Computed values

| Crystal | Symmetry | Method | Remark | Enthalpy of formation [eV atom⁻¹] |
|---|---|---|---|---|
| Al2InGa9N12 | P31m | PET-OMat-S+D3(BJ) (machine-learned potential) | - | -0.72 |
| La4Hf3O12 | R-3 | GGA-PBE | doubtful: it includes the strain energy of another functional's geometry | -3.56 |
| Hf3Ru3BiAs2 | P3 | SCAN | doubtful: it includes the strain energy of another functional's geometry | -0.62 |
| CuAg3Br4 | P-43m | vdW-DF-cx | - | -0.41 |
| ordered Ge0.5Si0.5C | R3m | PET-OMAD-S (machine-learned potential) | - | 0.25 |
| Ni2CuTe4 | Fd-3m | MACE-MPA-0 (machine-learned potential) | - | -0.19 |
| GeSi2O6 | C222 | GGA-PBE | - | -2.37 |
| Pd2SeS3 | Pc | GGA-PBEsol | - | -0.31 |